Simulation summary

1. 4H-SiC (P63mc), Ni on C's site, 4H polytype, quasi-cubic (k) C site, neutral, 1e20 defects/cm³, averaged over directions: PBEsol (partly with r²SCAN force constants) + T-matrix and Boltzmann transport (remark: the same calculation in r2SCAN missed its lab check; from a small supercell, whose images affect the defect strongly) lattice thermal conductivity at 300 K (with only the defect's mass change) 221 W/(m K), lattice thermal conductivity at 300 K (with only the defect's force-constant change) 120 W/(m K)